Compound	Case	Functional	Remark	Result
clean tungsten (110) surface	reaction Mo(NMe2)4 → C8H23MoN4* + H* (by C-H scission; Mo(NMe2)4 = tetrakis(dimethylamido)molybdenum) at a full inhibitor layer of (dimethylamino)trimethylsilane (bound by SiMe3(NMe2) → SiC5H14N* + ½ H2; 2.0 per nm²), 1.48 nm² supercell, gas pressure 10 Pa	transition-state theory on optB88-vdW//r²SCAN+rVV10	not checked against measurements; an unconfirmed saddle; with estimated vibrations	Arrhenius activation energy of the reaction from the adsorbed state (250 °C) 1.50 eV; log10 of the rate constant of the reaction from the adsorbed state in s⁻¹ (250 °C) -5.9; log10 of the reaction probability per collision (250 °C) -17.8
bare Ru(0001)	reaction MoCl5 → MoCl4* + Cl* at a full inhibitor layer of trimethoxy(propyl)silane (bound by Si(nPr)(OMe)3 → SiC6H15O3* + ½ H2; 1.9 per nm²), less one molecule per cell,, 1.57 nm² cell, gas at 10 Pa	transition-state theory on optB88-vdW//r²SCAN+rVV10	not checked against measurements; with estimated vibrations	Arrhenius activation energy of the reaction from the adsorbed state (400 °C) 0.18 eV; log10 of the rate constant of the reaction from the adsorbed state in s⁻¹ (400 °C) 11.8; log10 of the forward rate per site in s⁻¹, ignoring the reverse reaction (400 °C) 4.1
a-Si3N4 with 4.3 NH2/nm² and 4.3 NH/nm²	reaction [C2H3O2]* + Hf(MeCp)2Me2 → Me* + [C2H3O2]Hf(MeCp)2Me (Hf(MeCp)2Me2 = dimethylbis(methylcyclopentadienyl)hafnium) at a full inhibitor layer of acetic acid (bound by AcOH + NH2* → C2H3O2* + NH3; 4.3 per nm²), less one molecule per cell,, 1.16 nm² supercell, gas pressure 10 Pa	transition-state theory on rev-vdW-DF2//r²SCAN+rVV10	not checked against measurements; crowded by its periodic images; from a constrained structure, not a true saddle; its edge-sharing tetrahedra may be unusually reactive; one patch of a glass that a learned potential made; the slab has a lower form; with estimated vibrations	Arrhenius activation energy of the reaction from the adsorbed state (250 °C) 1.71 eV; log10 of the rate constant of the reaction from the adsorbed state in s⁻¹ (250 °C) -4.5
methylated amorphous SiO2 (a model of SiOCH), with 2.8 Si-CH3 and 1.4 OH per nm², carrying the product of O-H* + RuCp2 → O-Ru(C5H5)* + CpH	reaction Ru(C5H5)* + H2 → RuH* + CpH, 1.45 nm² supercell, gas pressure 10 Pa	transition-state theory on rev-vdW-DF2//r²SCAN+rVV10	not checked against measurements; a lower path may exist; a spin crossing wasn't calculated; its electronic state is in doubt; one patch of a glass that a learned potential made; the slab may have a lower form; with estimated vibrations	Arrhenius activation energy of the reaction from the adsorbed state (250 °C) 1.39 eV; log10 of the rate constant of the reaction from the adsorbed state in s⁻¹ (250 °C) -0.3; log10 of the reverse rate constant in s⁻¹ (250 °C) 3.5; log10 of the forward rate per site in s⁻¹, ignoring the reverse reaction (250 °C) -7.6
clean molybdenum (110) surface	reaction [C4H9S]* + Mo(cht)(CO)3 → [C4H9S]Mo(cht)(CO)2* + CO (Mo(cht)(CO)3 = tricarbonyl(cycloheptatriene)molybdenum) at a full inhibitor layer of butanethiol (bound by BuSH → C4H9S* + ½ H2; 5.9 per nm²), 1.54 nm² supercell, gas pressure 10 Pa	transition-state theory on r²SCAN+rVV10	not checked against measurements; a higher saddle may lie on the way; a spectator ligand has slipped on or left its metal; from a constrained structure, not a true saddle; the products lie above the transition state; with estimated vibrations	Arrhenius activation energy of the reaction from the adsorbed state (250 °C) 2.04 eV; log10 of the prefactor of the reaction from the adsorbed state in s⁻¹ (250 °C) 9.7; log10 of the rate constant of the reaction from the adsorbed state in s⁻¹ (250 °C) -9.9; log10 of the reaction probability per collision (250 °C) -25.3
amorphous Al2O3 with 7.2 OH per nm²	reaction O-H* + Hf(NMe2)4 → O-Hf(NMe2)3* + HNMe2 (Hf(NMe2)4 = tetrakis(dimethylamido)hafnium) at a full inhibitor layer of (dimethylamino)trimethylsilane (bound by SiMe3(NMe2) + H* → SiC3H9* + C2H7N; 2.7 per nm²), less one molecule per cell,, 1.11 nm² cell, gas at 10 Pa	transition-state theory on ωB97M-V//r²SCAN+rVV10	not checked against measurements; one patch of a glass that a learned potential made; the slab has a lower form; with estimated vibrations	Arrhenius activation energy of the reaction from the adsorbed state (250 °C) 0.20 eV; log10 of the rate constant of the reaction from the adsorbed state in s⁻¹ (250 °C) 6.7; log10 of the reverse rate constant in s⁻¹ (250 °C) 5.2; log10 of the reaction probability per collision (250 °C) -2.2
TiN (100), bare	reaction Mo(PhEt)2 → C16H19Mo* + H* (by C-H scission, on the surface's metal atoms; Mo(PhEt)2 = bis(ethylbenzene)molybdenum) at a full inhibitor layer of trimethoxy(propyl)silane (bound by Si(nPr)(OMe)3 → SiC5H13O2* + CH3O*; 1.7 per nm²), less one molecule per cell,, 1.78 nm² supercell, gas pressure 10 Pa	transition-state theory on rev-vdW-DF2//r²SCAN+rVV10	not checked against measurements; an unconfirmed saddle; its electronic state is in doubt; with estimated vibrations	Arrhenius activation energy of the reaction from the adsorbed state (250 °C) 1.12 eV; log10 of the rate constant of the reaction from the adsorbed state in s⁻¹ (250 °C) 2.1; log10 of the reverse rate constant in s⁻¹ (250 °C) -0.9; log10 of the reaction probability per collision (250 °C) -9.7
bare Cu(111)	reaction HfCp(NMe2)3 → Hf(C5H5)(NMe2)2* + NMe2* (HfCp(NMe2)3 = (cyclopentadienyl)tris(dimethylamido)hafnium) at a full inhibitor layer of 1-octanethiol (bound by OctSH → C8H17S* + ½ H2; 6.1 per nm²), 1.48 nm² cell, gas at 10 Pa	transition-state theory on optB88-vdW//r²SCAN+rVV10	not checked against measurements; a surface atom is drawn up, over an unknown barrier; from a constrained structure, not a true saddle; its electronic state is in doubt; with estimated vibrations	Arrhenius activation energy of the reaction from the adsorbed state (250 °C) 4.21 eV; log10 of the rate constant of the reaction from the adsorbed state in s⁻¹ (250 °C) -30.8; log10 of the reaction probability per collision (250 °C) -44.1
clean platinum (111) surface	reaction Ru(chd)(CO)3 → C9H7O3Ru* + H* (by C-H scission; Ru(chd)(CO)3 = tricarbonyl(1,3-cyclohexadiene)ruthenium), 1.07 nm² supercell, gas pressure 10 Pa	transition-state theory on r²SCAN+rVV10	this method missed its lab check on sticking probabilities; its electronic state is in doubt; the adsorbed molecule has a nearly broken bond; with estimated vibrations	Arrhenius activation energy of the reaction from the adsorbed state (250 °C) 0.60 eV; log10 of the prefactor of the reaction from the adsorbed state in s⁻¹ (250 °C) 13.0; log10 of the rate constant of the reaction from the adsorbed state in s⁻¹ (250 °C) 7.3
Cu2O(100) with 5.6 bridging OH/nm² (model of native copper oxide)	reaction O-H* + Ta(NMe2)5 → O-Ta(NMe2)4* + HNMe2 (Ta(NMe2)5 = pentakis(dimethylamido)tantalum), 1.43 nm² supercell, gas pressure 10 Pa	transition-state theory on r²SCAN+rVV10	this method missed its lab check on sticking probabilities	Arrhenius activation energy of the reaction from the adsorbed state (250 °C) 0.20 eV; log10 of the prefactor of the reaction from the adsorbed state in s⁻¹ (250 °C) 11.1; log10 of the rate constant of the reaction from the adsorbed state in s⁻¹ (250 °C) 9.2; log10 of the reverse rate constant in s⁻¹ (250 °C) 3.4; log10 of the reaction probability per collision (250 °C) 0.0
amorphous HfO2 with 6.7 OH per nm²	reaction C3H9OSi* + H2O → C3H10OSi + OH* at a full inhibitor layer of (diethylamino)trimethylsilane (bound by SiMe3(NEt2) + H* → SiC3H9* + C4H11N; 2.5 per nm²), 1.19 nm² cell, gas at 10 Pa	transition-state theory on ωB97M-V//r²SCAN+rVV10	r2SCAN+rVV10 missed its lab check on layers' densities and losses; one patch of a glass that a learned potential made	Arrhenius activation energy of the reaction from the adsorbed state (250 °C) 0.72 eV; log10 of the rate constant of the reaction from the adsorbed state in s⁻¹ (250 °C) 5.1; log10 of the reverse rate constant in s⁻¹ (250 °C) 12.1; log10 of the reaction probability per collision (250 °C) -4.5